First-principles data

Task: estimate the r²SCAN result for Bi6 C9 Ga1 Hf12 in P-31m, no. 162.
Answer: net magnetic moment 0.00 μB/atom

Task: estimate the r²SCAN+U+rVV10 result for alpha-Cs2MoO4.
Answer: net magnetic moment 0.00 μB/atom

Q: What does r²SCANh give for ScAl2N3 in P-3m1?
A: The net magnetic moment is 0.00 μB/atom.

Task: estimate the GGA-PBEsol result for Ca5 Cl1 I1 Ir2 in I4/mcm, no. 140.
Answer: net magnetic moment 0.00 μB/atom

Q: What does r²SCAN give for C2 O1 Ti6 in P4_2/mnm, no. 136?
A: The net magnetic moment is 0.00 μB/atom.

Q: What does r²SCAN give for As2 Cs1 P1 Th2 in P-3m1, no. 164?
A: The net magnetic moment is 0.00 μB/atom.

Task: estimate the r²SCAN+U result for H2 O6 V2 Zn1 in Pnma, no. 62 (remark: the magnetic order is undecided).
Answer: net magnetic moment 0.00 μB/atom

Task: estimate the optB86b-vdW result for Al1 As2 Cs2 Li1 in Cmce, no. 64.
Answer: net magnetic moment 0.00 μB/atom